Crystal; Case; Method; Remark; Result
adsorbed Nb_2 cluster on the clean (001) surface of C54-type TiSi2; lowest-energy motif found, surface reactions not excluded; r2SCAN+rVV10; "this method missed its lab check; may include a change of the surface itself; it reacts with the surface, and a lower structure may well be missing; the thin slab distorts; the surface is metastable, as it has a lower form"; "binding energy per atom against isolated adatoms (positive if bound) -1.92 eV; energy per atom relative to the bulk metal -0.01 eV; binding energy per atom against free atoms (positive if bound) 6.77 eV"
adsorbate-free Ge(100) with buckled Ge-Ge dimers in a p(2×2) arrangement; "N atom (in C2H6N; bonded to 2 C, and to Ge of the surface) of the adsorbed product of the step Ti(NMe2)4 → Ti(NMe2)3* + NMe2*, θ = 0.78 nm⁻²"; r2SCAN ΔSCF on r2SCAN+rVV10 geometries; "its lab check passed, but had no case like this; the product may have lower forms"; core-level N 1s binding energy (from the vacuum level of the adsorbate-free surface, calibrated to one measured line) 402.58 eV
GaSe-type In2SeTe bilayer in AbbA BccB stacking with the layers facing each other through their Te planes, each layer Te-In-In-Se from the interface outward; stacking notation starts at the bottom, capitals mark anions; r2SCAN+rVV10; not checked against measurements; "valence band maximum relative to the vacuum above (at 0.19 of the way from Γ to K) -5.774 eV; share of the valence band maximum on layer 1 from the bottom 48 %; share of the valence band maximum on layer 2 from the bottom 52 %; conduction band minimum relative to the vacuum above (at Γ) -4.488 eV; share of the conduction band minimum on layer 1 from the bottom 52 %; share of the conduction band minimum on layer 2 from the bottom 48 %"
Si(100)-(2×1) with the dangling bond of every dimer atom saturated by one H; "C atom (in C8H18N2Ni; bonded to 2 N and C) of the adsorbed product of the step Si-H* + Ni(iPr-amd)2 → Si-Ni(iPr-amd)* + HiPr-amd (iPr-amd = N,N'-diisopropylacetamidinato), θ = 0.85 nm⁻²"; r2SCAN ΔSCF on r2SCAN+rVV10 geometries; "not checked against measurements; the product may have lower forms; less sure, as electrons probably drifted into a level that the hole pulls down"; "core-level C 1s binding-energy shift (relative to C bonded to 4 H in gaseous CH4) 0.33 eV; final-state (screening) part of the C 1s shift (relative to C bonded to 4 H in gaseous CH4) -3.14 eV"